{"formula": "intermetallic NiAgCu2", "sg": "P2/m, monoclinic", "xc": "DFT-LDA", "transverse acoustic velocity v_T in polycrystalline form [km/s]": 2.388, "θ_D from elastic constants [K]": 349.6}